zirconium manganese boride (ZrMn2B4) [#44] was studied in GGA-PBEsol (remark: doubtful: it relaxed to a cell whose proportions differ from the given one's by over 8%), where its DOS near EF (about ±0.4 eV) equals 0.539 states/eV per atom, its spin polarization P close to the Fermi level equals 17.79 %, its GH equals 106.4 GPa, its Young's modulus (Voigt–Reuss–Hill average) equals 275.3 GPa, its highest zone-center phonon frequency of the computed cell equals 1047 1/cm and its largest local magnetic moment (spin contribution) equals 1.392 μ_B.